Formula; Space group; Case; Functional; Remark; Mean electron effective mass [electron masses]; lab value
In2GeHfO7; Cm; -3% biaxial strain in the (001) plane; DFT (PBEsol); -; 0.37; -
Al2GeO7Si; Cm; +1% biaxial strain in the (001) plane; DFT (r2SCAN); -; 0.45; -
Mo4Se5S3; Cm; +0.5% uniaxial strain along [010]; LAK; doubtful; 0.72; -
Sb2S3; -; sheet, +1.6% biaxial strain in its plane; revPBE+D3(BJ); -; 0.24; -
ordered Sn0.125Si0.375Ge0.5; P-43m; -; DFT (PBEsol); doubtful: the gap is so narrow that the bands may be inverted; 0.08; -
GeSe; -; two-dimensional structure, +3.2% biaxial strain in its plane; DFT (PBE); -; 0.26; -
ordered Sc0.5In0.5N; P-3m1; -; DFT (PBEsol); -; 0.38; -
ordered InGa0.5Al0.5O3; Cm; -3.6% biaxial strain in the (100) plane; DFT (LDA); -; 0.24; -
Pb5S4Se2Sn; C2/m; -; DFT (r2SCAN); doubtful; 0.16; -
SnGe2SiO8; Pmm2; -; DFT (r2SCAN); -; 0.28; -
LaOH; Fddd; at 12 GPa; optB88-vdW; -; 0.52; -
W3MoO12; I4mm; +2.4% biaxial strain in the (001) plane; PW91; doubtful: the gap is so narrow that the bands may be inverted; 0.22; -
Ge2N4Sn; Imma; -; DFT (PBE); -; 0.13; -
CCaO3; Pnma; +1.6% biaxial strain in the (001) plane; DFT (r2SCAN); -; 1.37; -
B3GaN3P; Cm; -; vdW-DF-C09; -; 0.61; -
ordered Sr0.5Ca0.5HfO3; I-42m; -3.6% biaxial strain in the (001) plane, other dimensions held; DFT (PBEsol); -; 0.96; -
ordered InGa0.5Al0.5S3; P-6m2; at 2 GPa; DFT (PBE); -; 0.12; -
Mo4Te7S; Cm; -; rev-vdW-DF2; -; 0.61; -
Ge4PbSTe4; R3m; -; rVV10; -; 0.23; -
Hf2KO6Y; Amm2; -; revPBE; doubtful; 1.30; -
ordered Mg0.5Cd0.5Te; P3m1; at 2 GPa; DFT (PBEsol); -; 0.12; -
LaLuO3; P3m1; -; DFT (r2SCAN); doubtful; 1.45; -
BaCl2F2Hg; R-3m; -; BLYP; -; 0.97; -
BiGeSbTe4; R-3m; -1% uniaxial strain along [1-100]; DFT (LDA); -; 0.10; -
norsethite BaC2MgO6; R-3m; +2.25% biaxial strain in the (10-10) plane; PBE+D3; -; 0.98; -
ordered Sn0.1Si0.4Ge0.5; Cm; -; DFT (r2SCAN); -; 0.24; -
Na2H3CO4F; P21/m; +1% biaxial strain in the (010) plane; vdW-DF-cx; -; 0.60; -
La2O6PbZr; R-3; -; DFT (PBE); -; 2.25; -
HfZrTi2O8; I-4m2; -; DFT (r2SCAN); -; 1.29; -
LiCuS; P-42m; -; DFT (PBE); -; 0.15; -
27R-SiC; R3m; -; DFT (PBEsol); -; 0.38; SiC (phase not stated): electron mass 0.6 m_e
1T-HfS2; -; +2% uniaxial strain along [1-100], other dimensions held; PBE+D3(BJ); doubtful; 0.57; -